U2Ni12P7 (P-6), La substitutional on U (La_U) (18-fold site), 1 in every 4 substituted | r2SCAN meta-GGA | density of states within about 0.4 eV of the Fermi level 0.728 states/eV per atom | spin polarisation near the Fermi level 18.50 % | net spin moment of the cell 8.938 μB | largest spin moment on one atom 2.074 μB
Hf4ZrC2N3(110) slab (I4mm), thickness t = 4.6 Å | HSE06 hybrid DFT (remark: doubtful: it includes the strain energy of another functional's geometry) | surface energy 1.78 J/m²
α-Ga2O3 (R-3c), H substituting for O, 1 in 24 | AM05 (remark: doubtful: it includes the strain energy of another functional's geometry) | substitution energy 5.06 eV
Sc2AgGa2 (P4/mbm), neutral H interstitial (H_i), 30-atom supercell, referenced to the pure elements | HSE06 hybrid DFT (remark: doubtful: it includes the strain energy of another functional's geometry) | defect formation energy -0.37 eV
Ge2Te3 (P-31m), 2D form, layer number N = 1 | r2SCAN+rVV10 | density of states within about 0.2 eV of the Fermi level 0.465 states/eV per atom
Sc2Zr3C4 (C2/m), Ta substituting for Zr (6-fold site), 1 in 9 | DFT (PBEsol) | density of states within about 0.4 eV of the Fermi level 0.370 states/eV per atom
Sr2NiPt5Ga8 (Cm), middle one of the dopant pairs | r2SCAN meta-GGA (remark: doubtful: the reference from which the result counts may be unsound) | interaction energy of the pair (negative for attraction) -0.277 eV
GeSb3Se6 (P1), In substituting for Sb (site 2 of 3), 1 in 9 | DFT-LDA (remark: doubtful: it includes the strain energy of another functional's geometry) | substitution energy -1.32 eV